Calculated properties

[r²SCAN] ordered V3Sn0.5Si0.5 (Pm-3): colour CIELAB (L*) = 80, colour CIELAB (a*) = 3, colour CIELAB (b*) = 1, colour CIELAB (C*) = 3